[r2SCAN meta-GGA] CdHfSiO₅ (C2/c): energy above the convex hull = 37 meV/atom, cohesive energy of the solid = 6.16 eV per atom, crystallographic density D_x = 6.53 g/cc, ΔH_f (incl. SOC) = -2.874 eV per atom
[r2SCAN+rVV10] Rb₂PbTeS (P2₁/m): electron effective mass along [010] = 0.16 mₑ, effective mass of electrons at an angle of 4° to [101] = 1.8 mₑ, effective mass of electrons at an angle of 9° to [101̄] = 5.9 mₑ
[r2SCAN meta-GGA] intermetallic Ni₂CuZn₉ (P1̄): unscreened Drude plasma frequency ħω_p = 6.22 eV, lowest bare plasma energy over all polarisations = 5.89 eV, lowest-energy plasmon = 12.97 eV, solar absorptance of an opaque sample = 31 %, VLT (10 nm film) = 17 %, spectral width of the hyperbolic regime = 0.00 eV
[r2SCAN+rVV10] BiAuF₈ (bismuth gold fluoride) (P2₁/m): electron effective mass along [010] = 1.1 mₑ, m_e* at 10° from c = 3.1 mₑ, effective electron mass at 10° to the a* axis = 9.9 mₑ
[r2SCAN meta-GGA] intermetallic Er₃Al₂ (P4₂/mnm) (remark: 4f moments left out): d(log moment)/d(log volume) = 0.09, bulk modulus under hydrostatic loading = 65.8 GPa
[r2SCAN shifted to the HSE06 gap + SOC] LaNpO₅ (lanthanum neptunium oxide) (C2/c): refractive index in the long-wavelength limit = 2.07, ε_inf = 4.30, real part of the complex refractive index at 589 nm = 2.16, Δn (long-wavelength limit) = 0.130, optical birefringence at 589 nm = 0.129, direct absorption onset at α = 1 μm⁻¹ = 2.93 eV
[r2SCAN meta-GGA] intermetallic Mg₄Rh₃Ag (R3̄m): zz component of the Ag electric-field-gradient tensor in its principal axis system = 1.62 ×10²¹ V/m², EFG asymmetry (Ag) = 0.00
[r2SCAN+rVV10] Ba₂AgAuP₂ (barium silver gold phosphide) (P6̄m2): reflectivity at 450 nm = 39 %, reflectivity at 550 nm = 46 %, reflectivity at 633 nm = 40 %, reflectivity at 650 nm = 39 %